DFT results

the reaction Cu(hfac)(cod)* → Cu(CF3C(O)CC(CF3)O)(cod)* + H* on Al-terminated θ-CuAl2(001) precovered with 1.6 CH3CH(CH2)CH3 per nm², 1.83 nm² cell, cod: 1,5-cyclooctadiene, hfac: hexafluoroacetylacetonate | rev-vdW-DF2 (remark: this method missed its lab check on clean surfaces' barriers; the surface itself rearranges; an adsorbed state may be short-lived; it may split as it lands; the layer has a lower arrangement that the search missed; the layer rearranges into a lower form than its reference) | activation barrier from the adsorbed reactant: 2.14 eV